Simulation summary

reaction Sc(acac)3* → Sc(CH3C(O)CHC(CH2)O)(acac)2* + H* on Al/Sc-terminated Al3Sc(111) precovered with 6.9 H per nm², 2.03 nm² cell, acac: acetylacetonate by harmonic transition-state theory on r2SCAN+rVV10//rev-vdW-DF2 (remark: the same calculation in rev-vdW-DF2 missed its lab check on clean surfaces' barriers; the search may have missed a lower arrangement of the layer; may be too fast, as any rise to the separated fragments isn't counted) => log10(k1/s⁻¹), forward step, T = 200 °C 2.3, log10(k1/s⁻¹), forward step, T = 300 °C 3.9, log10(k1/s⁻¹), forward step, T = 400 °C 5.0
a parallel bilayer of BN sliding from Ab Bc to Ab Ca stacking, at +2% biaxial strain, sites lettered from the bottom, anions in capitals by optB86b-vdW (remark: not checked against measurements) => maximum interfacial shear stress between the sliding layers 287 MPa
a Ge vacancy near the interface of Al2O3 on Ge(001), 3.3 Å into the Ge from interface 1, the upper (001) face of Ge against Al2O3, at a site bonded to 4 Ge by HISS (remark: one site in one model; the defect moves or rebonds away from this site; its rebonding leaves an atom further out short of a bond; not converged with the cell's size; a charge may be bound only by the small cell; the same calculation in HSE06 missed its lab check) => effective U for charge state -2 0.10 eV
amorphous gallium-zinc oxide (2:1 Ga:Zn), O atom (bonded to 2 Ga and 1 Zn; 2.80 Å from the defect) at interstitial H (charge +1; as a hydroxyl; nearest metals Ga at 2.2 Å, Ga at 2.4 Å, Ga at 2.6 Å, Ga at 3.1 Å and Zn at 3.3 Å) by LAK on r2SCAN geometries (remark: such values missed their lab check; a learned potential made the glass) => ¹⁷O QCC (C_Q) 4.04 MHz